Simulation summary

[r2SCAN meta-GGA] Ba1 S2 Se4 Sr5 (Cm): formation energy per atom = -2.40 eV/atom
[HSE06 hybrid DFT] Ir3 O8 Ru1 (R-3) (remark: doubtful: it includes the strain energy of another functional's geometry): formation energy per atom = -0.69 eV/atom
[DFT-LDA] Ir2 Mg3 Rh1 Sn3 (P-62m): formation energy per atom = -0.44 eV/atom
[r2SCAN+rVV10] YRhNi (Imma): formation energy per atom = -0.61 eV/atom
[N12] Pb3 Se2 Sn1 Te2 (R3m) (remark: doubtful: it includes the strain energy of another functional's geometry): formation energy per atom = -0.37 eV/atom
[r2SCAN+D3(BJ)] Br1 I1 S2 V1 (P-1): formation energy per atom = -0.85 eV/atom
[r2SCAN-L] As1 Cd1 Lu1 S1 (R3m): formation energy per atom = -0.97 eV/atom
[HSE06 hybrid DFT] Nb3VAu4 (I4/mmm): formation energy per atom = -0.11 eV/atom
[r2SCAN meta-GGA] Cl3 Na1 Ni1 (R-3): formation energy per atom = -1.44 eV/atom
[DFT-LDA] Ba1 Ge2 O6 Sr1 (Fm-3m) (remark: doubtful: it includes the strain energy of another functional's geometry): formation energy per atom = -2.54 eV/atom
[r2SCAN+rVV10] Cd4Bi2O (I4/mmm): formation energy per atom = -0.21 eV/atom
[HSE06 hybrid DFT] Al1 Au2 La1 (R-3m): formation energy per atom = -0.73 eV/atom